formula & space group & case & theory & remark & result \\
\hline
cubic ordered Ga₀.₇₅Al₀.₂₅P & P-43m & Ir atom occupying a Ga lattice site, chemically ordered alloy & G0W0 from r2SCAN + r2SCAN relaxation energies & spin-orbit coupling matters here, and is left out; less sure for a partly filled d or f shell; a charge may not be stable; a lower state may be missing; not converged with the cell's size; not checked against measurements & charge-state transition level (+2/+1) referenced to the VBM 0.29 eV \\
monoclinic ordered Ga₀.₁₂₅Al₀.₈₇₅N & Cm & Mn atom occupying an Al lattice site, ordered compound, not a random alloy, Wyckoff site 4b, 4 × N at d_avg = 1.89 Å & DD-RSH-CAM & - & distance between Mn and its nearest neighbor N in the -1 charge state 2.07 Å; off-centre displacement of the Mn atom at charge -1 0.01 Å \\